{"formula": "IrAl", "sg": "Pm-3m", "case": "vacancy-mediated migration of Mn, replacing iridium, with an iridium-site vacancy as its partner", "xc": "RPBE on r2SCAN geometries", "remark": "the same calculation in r2SCAN missed its lab check; may not be converged with the cell's size; an upper bound", "activation energy for diffusion with a frozen-in vacancy concentration [eV]": 4.46}
{"formula": "NbB2", "sg": "P6/mmm", "case": "La migration by the vacancy mechanism, on Nb's site, paired with a vacancy of Nb", "xc": "PBEsol on r2SCAN geometries", "remark": "the same calculation in r2SCAN missed its lab check", "activation energy for diffusion with a frozen-in vacancy concentration [eV]": 6.00}